DFT results

With PBEsol at r²SCAN's lattice, we obtain for substitutional carbon (C_Si) in silicon-I (charge 0, Td symmetry, local vibrational mode: the only one, 3-fold degenerate) an ω_harm (64-site cell, 1 k-point) of 602 cm⁻¹. Calculations on the band of the scissor of NH2 bonded to N (mixed with the wag of NH2 bonded to N; one mode per cell) at the reacting site after the step N-MoF5* + N2H4 → N-MoF4(NHNH2)* + HF (earlier: MoF6 binds at N-H and loses F as HF; one surface proton had also moved) on (0001)-oriented β-Si3N4 with 6.0 NH2 and 6.0 NH surface species per nm² (1.5 nm² surface cell) with r²SCAN+rVV10 (remark: such values missed their lab check in r2SCAN+rVV10; the product may have lower forms) yield a harmonic frequency ω of 1626 cm⁻¹. Calculations on an interstitial hydrogen atom (H_i) in rhombohedral perovskite LAO (charge +1, C1 symmetry, local vibrational mode: the 2nd highest of 3, a bend or wag of H across its bond to O) with r2SCAN meta-GGA yield a harmonic frequency ω of 1153 cm⁻¹ and a wavenumber ν̃ in the harmonic approximation for ²H on the defect's H site of 827 cm⁻¹. Calculations on gaseous GeCl3⁻ (singlet, anion of: trichlorogermyl radical) with ωB97X-D3(BJ) yield a harmonic wavenumber of normal mode 1 of 6 in order of increasing frequency of 125 cm⁻¹, a harmonic wavenumber of normal mode 2 of 6 in order of increasing frequency of 126 cm⁻¹, a harmonic wavenumber of normal mode 3 of 6 in order of increasing frequency of 163 cm⁻¹, a harmonic wavenumber of normal mode 4 of 6 in order of increasing frequency of 306 cm⁻¹, a harmonic wavenumber of normal mode 5 of 6 in order of increasing frequency of 306 cm⁻¹ and a harmonic wavenumber of normal mode 6 of 6 in order of increasing frequency of 348 cm⁻¹. With ωB97X-D3(BJ), we obtain for gaseous TaCl3 (name: tantalum trichloride) (remark: a ground state's spin is unsure) a harmonic wavenumber of normal mode 1 of 6 in order of increasing frequency of 34 cm⁻¹, a harmonic wavenumber of normal mode 2 of 6 in order of increasing frequency of 85 cm⁻¹, a harmonic wavenumber of normal mode 3 of 6 in order of increasing frequency of 91 cm⁻¹, a harmonic wavenumber of normal mode 4 of 6 in order of increasing frequency of 390 cm⁻¹, a harmonic wavenumber of normal mode 5 of 6 in order of increasing frequency of 390 cm⁻¹ and a harmonic wavenumber of normal mode 6 of 6 in order of increasing frequency of 427 cm⁻¹. Calculations on Li on Al's site next to interstitial H in wurtzite AlN [P63mc] (charge 0, Cs but nearly C3v symmetry, local vibrational mode: the only one, mainly a stretch of N-H) with HSE06 at r²SCAN's lattice yield a harmonic frequency ω of 3563 cm⁻¹. Calculations on a carbon–carbon defect pair (C_Si–C_i) in 4H-silicon carbide (4H polytype, charge +2, Cs symmetry, local vibrational mode: the 5th highest of 5, mostly of atoms other than the defect's C and C, in a phonon gap) with r2SCAN meta-GGA (remark: its lab check passed, but had no case like this) yield a harmonic frequency ω of 698 cm⁻¹. Calculations on the band of the rock of CH3 bonded to N (the 3rd highest in wavenumber of 3 such; 4 modes per cell) at the reacting site before the step O-Hf(C5H5)(NMe2)2* → O-HfH(C5H5)(NMe2)* + MeN=CH2 (earlier: HfCp(NMe2)3 binds at O-H and loses NMe2 as HNMe2) on α-cristobalite SiO2(101) with 4.9 single silanols per nm² (1.6 nm² cell) with r²SCAN+rVV10 (remark: such values missed their lab check in r2SCAN+rVV10) yield a mean harmonic wavenumber weighted by IR intensity of 1079 cm⁻¹ and a harmonic frequency of the deuterated isotopologue (D replacing H) of 826 cm⁻¹. Calculations on gaseous ZrI3 (name: zirconium triiodide) with ωB97X-D3(BJ) yield a harmonic wavenumber of normal mode 1 of 6 in order of increasing frequency of 39 cm⁻¹, a harmonic wavenumber of normal mode 2 of 6 in order of increasing frequency of 40 cm⁻¹, a harmonic wavenumber of normal mode 3 of 6 in order of increasing frequency of 43 cm⁻¹, a harmonic wavenumber of normal mode 4 of 6 in order of increasing frequency of 170 cm⁻¹, a harmonic wavenumber of normal mode 5 of 6 in order of increasing frequency of 288 cm⁻¹ and a harmonic wavenumber of normal mode 6 of 6 in order of increasing frequency of 289 cm⁻¹. With r²SCAN+rVV10, we obtain for the band of the Sn-O stretch of OH bonded to Sn (mixed with the torsion of OH bonded to Sn; 6 modes per cell) on hydroxylated rutile SnO2(110), with 4.7 terminal OH and 4.7 bridging OH per nm² (1.3 nm² surface cell) (remark: such values missed their lab check in r2SCAN+rVV10) a mean harmonic wavenumber weighted by IR intensity of 544 cm⁻¹ and a harmonic frequency of the deuterated isotopologue (D replacing H) of 531 cm⁻¹. Calculations on a hydrogen–oxygen defect pair (H_i–O_i) in bixbyite indium(III) oxide [No. 206] (charge +1, C1 symmetry, local vibrational mode: the highest of 4, mainly a stretch of O-H) with HSE06 at r²SCAN's lattice (remark: rough, as the stretch pulls hard on its neighbours) yield an ω_harm (80-site cell, 1 k-point) of 2764 cm⁻¹. Calculations on a gain peak (mostly the O-H stretch of weakly hydrogen-bonded OH bonded to two Al) in the infrared difference spectrum (after less before, reacting groups only, field normal to the surface, 20 cm-1 line width) of the step O-H* + O-MoF5* → (O)2MoF4* + HF (earlier: MoF6 binds at O-H and loses F as HF) on hydroxylated (0001) surface of α-Al2O3 at a bridging OH coverage of 15.3 nm⁻² (1.4 nm² surface cell) with r²SCAN+rVV10 (remark: such values missed their lab check in r2SCAN+rVV10; the product may have lower forms) yield a harmonic frequency ω of 3808 cm⁻¹. Calculations on interstitial H in zinc-blende GaAs [F-43m] (charge -1, C3v symmetry, local vibrational mode: the 2nd highest of 2, a bend or wag of H across its bond to Ga, 2-fold degenerate) with HSE06 at r²SCAN's lattice yield an ω_harm (64-site cell, 1 k-point) of 785 cm⁻¹. With DFT (PBEsol), we obtain for the band of the wag of CH2 bonded to C and S (mixed with the rock of CH3 bonded to C; one mode per cell) at the reacting site after the step EtSH → SEt* + H* (EtSH dissociates at a bond to H) on bare Cu(111) (0.9 nm² cell) (remark: such values missed their lab check in r2SCAN+rVV10; the product may have lower forms) a harmonic frequency ω of 1188 cm⁻¹. Calculations on Li on Ga's site next to interstitial H in wurtzite GaN [P63mc] (charge -1, C3v symmetry, local vibrational mode: the 3rd highest of 6, mostly of atoms other than the defect's H and Li, in a phonon gap) with PBEsol at r²SCAN's lattice (remark: its lab check passed, but had no case like this) yield a harmonic frequency ω of 492 cm⁻¹. With ωB97X-D3(BJ), we obtain for gaseous WH2Cl⁻ (quintet, anion of: chlorodihydridotungsten) a harmonic wavenumber of normal mode 1 of 6 in order of increasing frequency of 231 cm⁻¹, a harmonic wavenumber of normal mode 2 of 6 in order of increasing frequency of 287 cm⁻¹, a harmonic wavenumber of normal mode 3 of 6 in order of increasing frequency of 296 cm⁻¹, a harmonic wavenumber of normal mode 4 of 6 in order of increasing frequency of 593 cm⁻¹, a harmonic wavenumber of normal mode 5 of 6 in order of increasing frequency of 1702 cm⁻¹ and a harmonic wavenumber of normal mode 6 of 6 in order of increasing frequency of 1758 cm⁻¹.